First-principles data

r2SCAN meta-GGA run on Ta5N6 (P63/mcm), dilute Ru solute finished: solution energy of Ru = 0.72 eV, ΔH_sol(Ru) at saturation = 0.72 eV, volume change per Ru solute atom = -0.7 Å3